Computed values

- Ti3VC2Ge2 (space group P3m1): MACE-MPA-0 (machine-learned potential) elastic constant C44 112.6 GPa, Poisson's ratio (Hill average) 0.246, longitudinal speed of sound in a polycrystal 7.284 km/s, transverse speed of sound in a polycrystal 4.230 km/s, elastic Debye temperature 594.3 K
- RhCuGa2 (space group I-4m2): GGA-PBEsol lowest optical phonon at the zone centre (negative if imaginary) 89.96 cm⁻¹